Calculations on Pb2Hg3Te5 (I-4m2) with GGA-PBEsol (remark: doubtful: the gap is so narrow that the bands may be inverted) yield an electron effective mass m* of 0.45 m₀.